Compound  Space group  Method  Result
Ba2ZrSnO6 (barium zirconium tin oxide)  P4/mmm, No. 123  DFT-PBE  lattice constant a 5.939 Å; lattice constant c 4.231 Å; density 6.460 g/cm³; mean distance to the nearest neighbour 2.275 Å; mean distance from Ba to its 12 nearest neighbours 2.977 Å
C15 CaAl2  -  DFT-r2SCAN  density of states within about 0.4 eV of the Fermi level 0.444 states/eV per atom
Sc-Ta-Ru compound ScTaRu2  Fm-3m, No. 225  SevenNet-l3i5 (machine-learned potential)  volume 16.2 Å³ per atom
CoPt2Ni  Pmmm  AM05  magnetic moment 0.80 μB per atom